Simulation summary

Crystal, Method, O-Si distance in the transition state (breaking bond) [Å], Magnitude of the transition state's imaginary frequency (rigid slab) [cm-1], Net Bader charge on the adsorbate in the transition state [e], Zero-point correction to the forward barrier [eV]
elementary step SiClOCH(CH3)2* → CH3CH(CH3)O* + SiCl* over Si/Ti-terminated C54-TiSi2(131) with lattice axes ordered a < b < c, rev-vdW-DF2, 2.37, 171, -0.86, -0.02